First-principles data

Task: estimate the PBE0+SOC result for CaCs₂F₂H₂ [I4/mmm] (at 4 GPa) (remark: without LO-TO splitting).
Answer: maximum zone-center phonon frequency (no LO-TO splitting) 1078 cm^-1